First-principles data

Compound & Space group & Method & Splitting of the top two valence bands [eV] \\
\hline
Ga3O3N & P-6, hexagonal & r2SCAN meta-GGA & 0.31 \\
Sc4Hf3O12 & P-1, triclinic & r2SCAN meta-GGA & 0.00 \\